First-principles data

Formula & Theory & Shortest distance across [Å] & Interface dipole [eV] \\
\hline
HoAs(100)/Ba$_2$ZnN$_2$(001) interface, fit 2 & r²SCAN+rVV10 & 3.44 & 2.37 \\